Simulation summary

According to Boltzmann equation in PET-MAD, on a structure that the potential relaxed and DFT didn't, CsTl2ZnCl5 (space group I4/mcm) (temperature: 300) has a mode-averaged relative phonon linewidth ⟨Γ/ω⟩ (MLFF + BTE, 300 K) of 23.84 %. According to Boltzmann equation in PET-MAD, on a structure that the potential relaxed and DFT didn't, strontium peroxide (SrO$_2$) (space group I4/mmm) (temperature: 300) has a mode-averaged relative phonon linewidth ⟨Γ/ω⟩ (MLFF + BTE, 300 K) of 39.78 %. At the Boltzmann equation in PET-MAD, on a structure that the potential relaxed and DFT didn't level, cesium hexafluorotantalate (CsTaF$_6$) (space group R-3) (temperature: 300) shows a mode-averaged relative phonon linewidth ⟨Γ/ω⟩ (MLFF + BTE, 300 K) of 22.91 %. At the Boltzmann equation in PET-MAD, on a structure that the potential relaxed and DFT didn't level, Sn$_2$Cs$_2$Te$_3$ (space group I2$_1$3) (temperature: 300) shows a mode-averaged relative phonon linewidth ⟨Γ/ω⟩ (MLFF + BTE, 300 K) of 12.18 %.